Within r2SCAN+rVV10, C16H18N4O2 in #2 is found to have a mean Bader basin volume (C) of 8.7 Å³, a mean Bader basin volume (H) of 5.8 Å³, a mean Bader basin volume (O) of 18.6 Å³ and a mean Bader basin volume (N) of 13.8 Å³.
Within r2SCAN, RhCu2Al4 in Cmmm is found to have a volume of 14.2 Å³/atom.
rhombohedral chromium tribromide was studied in r2SCAN+U+rVV10, where its elastic constant (C11) equals 63.5 GPa, its elastic constant (C12) equals 16.6 GPa, its elastic constant (C13) equals 6.1 GPa, its elastic constant (C33) equals 26.8 GPa, its elastic constant (C44) equals 6.2 GPa and its elastic constant (C14) equals -0.1 GPa.
Within r2SCAN, NaBa2TcH6 in Fm-3m is found to have a distance to the next valence band of 0.00 eV.
Within r2SCAN+U, In3CrO6 in #148 is found to have an effective density of valence states at 300 K of 1.5e+21 per cm³, a distance to the next valence band of its spin of 0.00 eV and a distance to the valence top of the other spin of 0.01 eV.
Within r2SCAN, Y3Sn7 in #65 is found to have a reflectance (450 nm) of 63 %, a reflectance (550 nm) of 62 %, a reflectance (633 nm) of 65 % and a reflectance (650 nm) of 65 %.
Within r2SCAN, Y5Pd4Si6 in #71 is found to have a unscreened plasma energy of free electrons of 2.27 eV, a least unscreened plasma energy over polarisations of 1.47 eV, a lowest plasmon of 15.95 eV, a sunlight absorbed by an opaque piece of 52 %, a daylight through a 10 nm film of 26 % and a width of hyperbolic range of 0.00 eV.
MnNiCuAl in #216 was studied in r2SCAN, where its states at the Fermi level equals 0.43 per eV per atom.
Within r2SCAN+U, Cu2Ti3Nb(PO4)6 in #146 is found to have a net magnetic moment of 0.03 μB/atom.
Within r2SCAN, La3Rh4In2 in #12 is found to have a field gradient Vzz (In) of 17.2 ×10²¹ V/m², a field gradient's asymmetry (In) of 0.20, a quadrupole coupling size (In) of 321 MHz and a highest NQR line (In) of 53.3 MHz.
Within r2SCAN + spin-orbit coupling, C7H13O8N in #1 is found to have a valence spin splitting of 0.00 meV and a conduction spin splitting of 0.00 meV.
Within r2SCAN shifted to the HSE06 gap, Sr3EuZr4O12 in Pm is found to have a refractive index at long wavelengths of 2.04, an electronic permittivity of 4.18, a refractive index at 589 nm of 2.31, a birefringence at long wavelengths of 0.010, a birefringence at 589 nm of 0.063 and an onset of direct absorption at 1 per μm of 2.07 eV.
Cu2PdAlSe4 in I-42m was studied in r2SCAN, where its daylight through a 10 nm film equals 87 %, its width of hyperbolic range equals 0.00 eV and its mean interband ε2 from 800 to 2500 nm equals 19.
Within r2SCAN, Cu2MgAlS4 in #121 is found to have a mean Bader charge (Cu) of 0.63 e, a mean Bader charge (Mg) of 1.67 e, a mean Bader charge (Al) of 2.33 e and a mean Bader charge (S) of -1.32 e.
YbAgSb in #62 was studied in r2SCAN, where its elastic constant (C11) equals 93.7 GPa, its elastic constant (C12) equals 37.4 GPa, its elastic constant (C13) equals 31.8 GPa, its elastic constant (C22) equals 103 GPa, its elastic constant (C23) equals 58.7 GPa and its elastic constant (C33) equals 102 GPa.
Within r2SCAN, Y4PS2 in #12 is found to have a mean interband ε2 from 800 to 2500 nm of 22.
Ba2Sr2Zn3Si5 in #187 was studied in r2SCAN, where its colour CIELAB (L*) equals 70, its colour CIELAB (a*) equals 4, its colour CIELAB (b*) equals -1 and its colour CIELAB (C*) equals 4.
C24H34Cl2N4NiO4P2S4 in #2 was studied in r2SCAN+rVV10, where its mean Bader charge (S) equals -0.59 e and its mean Bader charge (Cl) equals -0.27 e.
Within r2SCAN, Tc2C in P63/mmc is found to have a unscreened plasma energy of free electrons of 6.01 eV, a least unscreened plasma energy over polarisations of 4.95 eV, a sunlight absorbed by an opaque piece of 43 %, a daylight through a 10 nm film of 10 %, a width of hyperbolic range of 0.16 eV and a mean interband ε2 from 800 to 2500 nm of 12.
Ca3RuN3 in #176 was studied in r2SCAN, where its largest spin moment within a sphere equals 0.53 μB.
LaNiAgP2 in #129 was studied in r2SCAN, where its states at the Fermi level equals 0.27 per eV per atom.
Within r2SCAN, Sr3Ir4Ga4 in #217 is found to have an interband ε2 (3 eV) of 4.7 and an interband ε2 (5 eV) of 7.1.
Sr3PtBi3 in #12 was studied in r2SCAN+rVV10, where its plasma frequency equals 1.95 eV, its rms Fermi velocity equals 3.43 ×10⁵ m/s, its resistivity times mean free path equals 49.8 ×10⁻¹⁶ Ω m², its lowest plasma frequency equals 1.49 eV, its highest plasma frequency equals 2.15 eV and its resistivity times mean free path along best axis equals 40.4 ×10⁻¹⁶ Ω m².
WRh3Al2 in #123 was studied in r2SCAN, where its computed band gap equals 0.00 eV.